Computed values

formula	space group	system	theory	remark	majority-spin ballistic conductance fraction G_maj/(G_maj + G_min) [%]
Al3Ti intermetallic	I4/mmm, no. 139	unsupported Ø 0.46 nm nanowire with [100] axial orientation, made, D022 structure, 4 atoms per repeat, as Al3Ti, 300 K, current along the wire	PBEsol on rescaled r2SCAN geometries	not checked against measurements; functionals differ widely on its moments; very sensitive to the Fermi level	52